crystal	case	theory	remark	result
(101)-oriented α-cristobalite SiO2 with a single-silanol surface concentration of 4.9 × 10¹⁴ cm⁻²	N atom (bonded to 2 C and Al; accepting an H bond from O; one of 3 alike) of intact adsorbed Al(NEt2)3, adsorbate coverage of 0.61 per nm²	PBEsol ΔSCF on r2SCAN+rVV10 geometries	its lab check passed, but had no case like this; at best metastable, as a reacted form is lower	N 1s core ionization energy (relative to the vacuum level of the surface with no adsorbate, calibrated using one experimental peak) 403.21 eV
(-111)-oriented monoclinic ZrO2 after surface hydroxylation (4.5 × 10¹⁴ OH/cm² in bridging sites)	N atom (bonded to 2 C and Ti, and to Zr of the surface; N-C 1.47 Å, N-Ti 2.00 Å, N-surface Zr 2.44 Å) of intact adsorbed Ti(NMe2)4, adsorbate coverage of 0.75 per nm²	PBEsol ΔSCF on r2SCAN+rVV10 geometries	its lab check passed, but had no case like this; a bond of the surface opens	N 1s core ionization energy (relative to the vacuum level of the surface with no adsorbate, calibrated using one experimental peak) 403.05 eV
surface-hydroxylated m-HfO2(-111) (2.3 OH_t and 2.3 OH_br per nm²)	N atom (in C6H17HfN3; bonded to 2 C and Hf) of the adsorbed product of the step O-Hf(NMe2)3* + O → O-Hf(NMe2)2(NMeCH2)* + OH (earlier: Hf(NMe2)4 binds at O-H and loses NMe2 as HNMe2), adsorbate coverage of 0.76 per nm²	r2SCAN ΔSCF on r2SCAN+rVV10 geometries	its lab check passed, but had no case like this; the product may have lower forms	N 1s core ionization energy (relative to the vacuum level of the surface with no adsorbate, calibrated using one experimental peak) 402.69 eV
bare β-Si3N4(10-10)	surface N atom (bonded to H and 2 Si; donating an H bond to N; level with the adsorbate-free surface's top heavy atom) beside reacted acetylacetone (enol) (split into C5H7O2 (on Si) and H (on N)), coverage 0.76 per nm²	HSE06 ΔSCF on r2SCAN+rVV10 geometries	its lab check passed, but had no case like this; other products may be lower	N 1s core ionization energy (relative to the vacuum level of the surface with no adsorbate, calibrated using one experimental peak) 403.22 eV; N 1s chemical shift referenced to the substrate's own N 1s line -0.36 eV
bare (111)-oriented iridium surface	N atom (in C6H18N3Ti; bonded to 2 C and Ti, and to Ir of the surface; one of 2 alike) of the adsorbed product of the step Ti(NMe2)4 → Ti(NMe2)3* + NMe2*, adsorbate coverage of 0.98 per nm²	RPBE ΔSCF on r2SCAN+rVV10 geometries	its lab check passed, but had no case like this; the product may have lower forms	EB(N 1s) (EF = 0, calibrated to one experimental line) 398.61 eV
nitrided SiO2 on Si(001)	N atom (bonded to 3 Si at 1.73 to 1.75 Å; 2.7 Å from the defect's centre; 0.3 Å into the amorphous SiO2 from the interface) at a regular Si-Si bond with added O (charge 0; 1.1 Å into the Si from the interface) in a stack	r2SCAN ΔSCF on HSE06 geometries	atoms' shifts narrowly missed their lab check; one small model of the interface	Si-VBM-referenced N 1s binding energy Eb with single-line calibration to experiment 397.33 eV
bare W(110)	N atom (bonded to 2 C and Sn; one of 2 alike) of intact adsorbed Sn(NMe2)4, coverage 0.88 per nm²	RPBE ΔSCF on r2SCAN+rVV10 geometries	its lab check passed, but had no case like this; at best metastable, as a reacted form is lower	EB(N 1s) (EF = 0, calibrated to one experimental line) 397.58 eV
1 ML H(fcc)/Ru(0001)	N atom (in C16H41HfN4, which has no bond to the surface; bonded to 2 C and Hf; one of 3 alike) of reacted Hf(NEt2)4 (turned into C16H41HfN4 (with H from the slab, with no bond to the surface)), adsorbate coverage of 0.63 per nm²	PBEsol ΔSCF on r2SCAN+rVV10 geometries	its lab check passed, but had no case like this; other products may be lower; the hole is probably overscreened in this small cell	EB(N 1s) (EF = 0, calibrated to one experimental line) 398.69 eV